{"formula": "Al5Ti3O13", "sg": "P-1, No. 2", "xc": "BEEF-vdW", "calculated density [g/cm³]": 3.95, "energy relative to the most stable decomposition products [meV/atom]": 67, "electronic DOS g(EF) [per eV per atom]": 0.13}
{"formula": "Ca2LaMn2O7", "sg": "Cmc2_1, No. 36", "xc": "r²SCAN", "calculated density [g/cm³]": 5.17, "energy relative to the most stable decomposition products [meV/atom]": 2, "energy of cohesion [eV atom⁻¹]": 5.78, "electronic DOS g(EF) [per eV per atom]": 0.05}
{"formula": "Pm2SiO4Se", "sg": "Pbcm, No. 57", "xc": "r²SCAN", "calculated density [g/cm³]": 6.34, "energy relative to the most stable decomposition products [meV/atom]": -53}
{"formula": "W2Re", "sg": "C2/m, No. 12", "case": "(001) slab", "xc": "r²SCAN", "remark": "on (001), next to Re", "dissociative adsorption barrier of gas-phase H2O (r2SCAN) [eV]": 0.05, "r2SCAN activation energy for dissociation of adsorbed H2O [eV]": 0.64, "TS energy for H2O bond scission calculated with the r2SCAN meta-GGA [eV]": 0.05, "dissociative chemisorption energy of H2O with fragments on neighbouring sites at the r²SCAN level [eV]": -1.17}
{"formula": "Al4SiCN4", "sg": "R3m, No. 160", "xc": "HSEsol", "net magnetization [μB/atom]": 0.00}
{"formula": "Cu6TaO8Cl", "sg": "Fm-3m, No. 225", "case": "(110) slab", "xc": "r2SCAN+U+rVV10", "remark": "may be polar", "surface energy per unit area [J/m2]": 1.29}
{"formula": "Cs3ErAs2", "sg": "Pccm, No. 49", "case": "(120) slab", "xc": "r²SCAN", "remark": "may be polar", "surface energy per unit area [J/m2]": 0.28}
{"formula": "CsNbTeO6", "sg": "Imma, No. 74", "xc": "r²SCAN", "bulk modulus B [GPa]": 128}
{"formula": "Mg2Ti3O8", "sg": "P6_3mc, No. 186", "xc": "HSE", "calculated lowest direct bandgap [eV]": 4.57, "calculated density [g/cm³]": 3.77, "energy relative to the most stable decomposition products [meV/atom]": 48}
{"formula": "Al7GeW12O48", "sg": "P1, No. 1", "xc": "r²SCAN", "E_f [eV atom⁻¹]": -2.51}
{"formula": "Al5As3S3", "sg": "I212121", "case": "(110) surface", "xc": "r2SCAN+rVV10", "surface energy per unit area [J/m2]": 0.91}
{"formula": "MgSnI4", "sg": "P2/m, No. 10", "case": "neutral missing Sn atom, Sn-rich", "xc": "r²SCAN", "energy of formation [eV]": 1.96}
{"formula": "Ni6GeSi2", "sg": "P-62m, No. 189", "case": "(10-11) slab, NSP calculation", "xc": "r²SCAN", "surface energy per unit area [J/m2]": 1.78}
{"formula": "Cs2MgSnSe2S2", "sg": "P21212", "xc": "GGA-PBEsol", "net magnetization [μB/atom]": 0.00}
{"formula": "Mg3CdTe4", "sg": "P-4m2", "case": "(114) surface", "xc": "r²SCAN", "surface energy per unit area [J/m2]": 0.36}
{"formula": "Tl2TiO3", "sg": "P2_1/m, No. 11", "xc": "r²SCAN", "calculated density [g/cm³]": 6.97, "energy relative to the most stable decomposition products [meV/atom]": -45, "energy of cohesion [eV atom⁻¹]": 4.96}
{"formula": "BeGa2O4", "sg": "Pnma", "case": "(111) surface", "xc": "r²SCAN", "surface energy per unit area [J/m2]": 1.57}
{"formula": "Sr2FeTiO6", "sg": "I4/m, No. 87", "xc": "r²SCAN", "E_f [eV atom⁻¹]": -2.83}
{"formula": "Li2Cu2SiTe3Se", "sg": "Cm, No. 8", "case": "H at an interstitial site", "xc": "a hydrogen-like model (on r2SCAN's band mass)", "remark": "a hydrogen-like estimate", "donor depth below Ec [eV]": 0.04, "deepest defect level measured from the nearest band edge [eV]": 0.04}
{"formula": "YPd5Hg2", "sg": "I4/mmm, No. 139", "xc": "r²SCAN", "shear modulus [GPa]": 41, "E [GPa]": 110}
{"formula": "Mg3Zn12GeSe16", "sg": "I-43m, No. 217", "xc": "r2SCANh", "atomic volume [A^3/atom]": 23.9}
{"formula": "SrCaAlTaO6", "sg": "F-43m, No. 216", "xc": "r²SCAN", "shear modulus [GPa]": 117, "E [GPa]": 291}
{"formula": "LiSbTe2", "sg": "R-3m, No. 166", "xc": "r2SCAN+rVV10", "net magnetization [μB/atom]": 0.00}
{"formula": "CaCdGe2N4", "sg": "Pc, No. 7", "xc": "r2SCAN+rVV10", "atomic volume [A^3/atom]": 13.3}